Calculated properties

According to transition-state theory on optB88-vdW//r2SCAN+rVV10, the reaction O-H* + HfCl4 → O-HfCl3* + HCl on amorphous SiO2 with 4.1 OH per 100 Å² of surface (10 Pa gas pressure, 1.45 nm² cell) (remark: not checked against measurements; one patch of a glass that a learned potential made; the slab has a lower form) has a Arrhenius activation energy of desorption of the gaseous product (250 °C) of 0.41 eV and a log10 of the rate constant of desorption of the gaseous product in s⁻¹ (250 °C) of 11.7.

At the transition-state theory on r2SCAN+rVV10 level, the reaction O-H* + PCl3 → O-PCl2* + HCl on amorphous Al2O3 with 7.2 OH per 100 Å² of surface (10 Pa gas pressure, 1.11 nm² cell) (remark: not checked against measurements; one patch of a glass that a learned potential made; other bonds change too; the slab has a lower form) shows a Arrhenius activation energy of desorption of the gaseous product (250 °C) of 0.42 eV, a log10 of the prefactor of desorption of the gaseous product in s⁻¹ (250 °C) of 14.9 and a log10 of the rate constant of desorption of the gaseous product in s⁻¹ (250 °C) of 10.8.

According to transition-state theory on ωB97M-V//r2SCAN+rVV10, the reaction NH2* + MeSO3H → O3SMe* + NH3 (MeSO3H = methanesulfonic acid) on a-Si3N4 surface bearing 4.3 NH2 groups and 4.3 NH groups per nm² (10 Pa gas pressure, 1.16 nm² cell) (remark: not checked against measurements; its edge-sharing tetrahedra may be unusually reactive; one patch of a glass that a learned potential made; the slab has a lower form) has a Arrhenius activation energy of desorption of the gaseous product (250 °C) of 0.24 eV and a log10 of the rate constant of desorption of the gaseous product in s⁻¹ (250 °C) of 12.3.

According to transition-state theory on ωB97M-V//r2SCAN+rVV10, the reaction C4H4N* + H2O → pyrrole + OH* at a full inhibitor layer of pyrrole (bound by pyrrole + OH* → C4H4N* + H2O; 3.3 per nm²) on amorphous HfO2 with 6.7 OH per 100 Å² of surface (10 Pa gas pressure, 1.19 nm² cell) (remark: r2SCAN+rVV10 missed its lab check on layers' densities and losses; one patch of a glass that a learned potential made) has a Arrhenius activation energy of desorption of the gaseous product (250 °C) of 0.88 eV and a log10 of the rate constant of desorption of the gaseous product in s⁻¹ (250 °C) of 8.2.